Compound & System & Method & Remark & Result \\
\hline
TaCl$_{3}$(OH)⁺ + Cl dissociation pathway of isolated TaCl$_{4}$(OH)⁺ & - & ωB97M-V//ωB97X-D3(BJ) & not checked against measurements & E$_{diss}$ at 0 K 0.50 eV \\
bare, unpassivated (0001) surface of the α polymorph of Al$_{2}$O$_{3}$ & surface O atom (bonded to 2 Al, and to Si of the adsorbate; 0.4 Å above the adsorbate-free surface's top heavy atom) beside reacted SiHMe3 (split into C2H7Si (on Al and O) and CH3 (on Al)), areal coverage of 0.73 per square nanometer & r²SCAN+rVV10 & other products may be lower & smallest bonded O–Al distance 1.93 angstrom; O-Al bond length (max) 1.99 angstrom; bond length between surface O and adsorbate Si 1.68 angstrom \\
amorphous InGaO_x (In/Ga = 3/1) & O atom (bonded to 2 In and 1 Ga; 3.44 Å from the defect) (the lower in coupling of 2 such) at an O vacancy (charge 0; the missing O was bonded to 1 In and 2 Ga; nearest metals Ga at 2.0 Å, In at 2.0 Å, Ga at 2.7 Å, Ga at 3.2 Å and In at 3.5 Å) & r²SCAN & such values missed their lab check; a learned potential made the glass & ¹⁷O QCC (C_Q) 4.09 MHz; electric field gradient asymmetry parameter 0.27 \\
dissociation of In(SiCl$_{3}$)Cl$_{2}$⁺ into InCl$_{2}$⁺ and SiCl$_{3}$ in the gas phase & - & ωB97M-V//ωB97X-D3(BJ) & not checked against measurements & E$_{diss}$ at 0 K 1.05 eV \\